DFT results

crystal, space group, functional, electron effective mass m* [m₀], experiment
Br2PdSe, P-1, r2SCAN+rVV10, 0.72, -
Pb2S4SbTl, Cm, r²SCAN, 0.40, -
beta-BrHfN, R-3m, r²SCAN, 0.89, -
Ac2GeMgO6, Fm-3m, r²SCAN, 0.47, -
wurtzite BP, -, r²SCAN, 0.34, "BP (zincblende, F-43m): electron mass 0.67 m_e (300 K)"
Ac2O6TeTh2, Cmcm, r²SCAN, 3.81, -
AgGaHgSe3, Cc, r2SCAN+rVV10, 0.07, -
ClFOPb2, Cmme, r²SCAN, 0.39, -